DFT results

compound, case, theory, remark, result
AlN(101̄0) (clean surface), "surface Al atom (bonded to 3 N, and to N of the adsorbate; 0.1 Å above the adsorbate-free surface's top heavy atom; one of 2 alike) beside intact adsorbed Hf(NMe2)4, coverage 0.59 per nm²", PBEsol ΔSCF on r2SCAN+rVV10 geometries, "its lab check passed, but had no case like this; partly dissociated, with a bond stretched by over 18%; its calibration, in a metal, may not carry over", "core-level Al 2p3/2 binding energy (from the vacuum level of the adsorbate-free surface, calibrated to one measured line) 77.35 eV"
clean surface of Al₂O₃ in the amorphous phase, "surface Al atom (bonded to 3 O, and to Cl of the adsorbate; 0.1 Å below the adsorbate-free surface's top heavy atom) beside reacted BCl3 (split into BCl2 (on Al and O) and Cl (on Al)), coverage 0.90 per nm²", PBEsol ΔSCF on r2SCAN+rVV10 geometries, "its lab check passed, but had no case like this; one small patch, and a learned potential made the glass; its calibration, in a metal, may not carry over; other products may be lower", "core-level Al 2p3/2 binding energy (from the vacuum level of the adsorbate-free surface, calibrated to one measured line) 80.44 eV"
clean Al(111) surface, "surface Al atom (bonded to 9 Al, and to Al of the adsorbate; level with the adsorbate-free surface's top heavy atom; one of 2 alike) beside the adsorbed product of the step AlMe2(OiPr) → AlMe(OiPr)* + Me*, coverage 0.91 per nm²", r2SCAN ΔSCF on r2SCAN+rVV10 geometries, "its lab check passed, but had no case like this; the product may have lower forms", "core-level Al 2p3/2 binding energy (from the Fermi level, calibrated to one measured line) 72.39 eV; core-level Al 2p3/2 binding-energy shift (relative to the substrate's own line) -0.26 eV; initial-state part of the Al 2p3/2 shift (relative to the substrate's own line) -0.26 eV; final-state (screening) part of the Al 2p3/2 shift (relative to the substrate's own line) 0.00 eV"